1. InGaZnO4 with an amorphous structure, O atom (bonded to 2 In and 1 Zn; 3.18 Å from the defect) at an O vacancy (charge 0; the missing O was bonded to 1 In, 1 Ga and 1 Zn; nearest metals In at 1.8 Å, Zn at 1.9 Å, Ga at 2.3 Å, In at 2.9 Å and In at 3.5 Å): LAK on r2SCAN geometries (remark: such values missed their lab check; a learned potential made the glass) ¹⁷O C_Q 4.36 MHz